SrCu(SeO3)2 [C2/c, no. 15] | DFT (PBEsol) | strongest hopping in the frontier d bands: 0.088 eV | spread of the frontier d orbitals' levels: 0.00 eV | width of the frontier d band: 0.38 eV | dimensions in which the strong hoppings join the ions: 1
VP2O7 [C2/c, no. 15] | DFT (PBEsol) | strongest hopping in the frontier d bands: 0.044 eV | spread of the frontier d orbitals' levels: 0.00 eV | width of the frontier d band: 0.23 eV | dimensions in which the strong hoppings join the ions: 1